Calculated properties

With r2SCAN+D3(BJ), we obtain for Mo3 S6 Se2 W1 (Cm, monoclinic) (under biaxial strain of +4.5% in the (100) plane) (remark: doubtful: the gap is so narrow that the bands may be inverted) a me* of 0.57 m_0.

Calculations on Sn3GeSi2N8 (Pm) (+2% uniaxial strain along [001], other dimensions held) with PBEsol+D3 yield a me* of 0.22 m_0.

With GLLB-SC, we obtain for Mo4 Se3 Te5 (Pm, monoclinic) (under biaxial strain of -3% in the (001) plane) (remark: doubtful) a me* of 0.45 m_0.

With PBE, we obtain for Al2 As3 Ga4 P3 (Cm, monoclinic) (+1% uniaxial strain parallel to [010]) a me* of 0.09 m_0.